Calculated properties

bare Pd(111) surface, surface Pd atom (bonded to 9 Pd, and to W of the adsorbate; 0.1 Å above the adsorbate-free surface's top heavy atom; one of 3 alike) beside the adsorbed product of the step WF6 → WF5* + F*, surface coverage 0.95 nm⁻² / RPBE ΔSCF on r2SCAN+rVV10 geometries (remark: its lab check passed, but had no case like this; the product may have lower forms) / Pd 3d5/2 BE (vs. EF, one-point calibration to experiment) 335.34 eV / Pd 3d5/2 relative binding energy (substrate line set to zero) 0.25 eV